{"formula": "BaZnAsF", "sg": "#129", "xc": "HSE06 hybrid DFT", "calculated direct band gap [eV]": 1.00}
{"formula": "Y₂Ti₃O₉", "sg": "#62", "xc": "HSE06 hybrid DFT", "calculated direct band gap [eV]": 3.91, "calculated band gap with SOC [eV]": 3.88}
{"formula": "LiBiSi₂O₆", "sg": "#15", "xc": "HSE06 hybrid DFT", "calculated direct band gap [eV]": 5.10}
{"formula": "LuYO2(O2)", "sg": "Cm", "xc": "HSE06 hybrid DFT", "calculated direct band gap [eV]": 5.94}
{"formula": "Sr₃Bi₂Se₆", "sg": "#63", "xc": "HSE06 hybrid DFT", "calculated direct band gap [eV]": 2.19, "calculated band gap with SOC [eV]": 1.45}
{"formula": "thortveitite-type indium germanate", "sg": "#12", "xc": "r2SCAN meta-GGA", "calculated direct band gap [eV]": 2.75, "measured": "band gap = 4.43 eV"}
{"formula": "Ba₂Cu(AsO₄)₂", "sg": "#12", "xc": "HSE06 hybrid DFT", "calculated direct band gap [eV]": 4.26, "mass density [g/cm3]": 4.53, "energy relative to the most stable decomposition products [meV per atom]": -24}
{"formula": "GaBO3", "sg": "P3121", "xc": "HSE06 hybrid DFT", "calculated direct band gap [eV]": 6.09, "calculated band gap with SOC [eV]": 5.83, "mass density [g/cm3]": 3.83, "energy relative to the most stable decomposition products [meV per atom]": 19}
{"formula": "ScGeTe₃", "sg": "#148", "xc": "r²SCANh", "calculated direct band gap [eV]": 1.76, "calculated band gap with SOC [eV]": 0.99, "mass density [g/cm3]": 5.12, "energy relative to the most stable decomposition products [meV per atom]": -39}
{"formula": "BaCa₂In₆O₁₂", "sg": "#174", "xc": "HSE06 hybrid DFT", "calculated direct band gap [eV]": 3.62, "calculated band gap with SOC [eV]": 3.61}
{"formula": "CaInF₅", "sg": "#15", "xc": "HSE06 hybrid DFT", "calculated direct band gap [eV]": 7.39}
{"formula": "KAg₂PS₄", "sg": "#121", "xc": "HSE06 hybrid DFT", "calculated direct band gap [eV]": 2.81}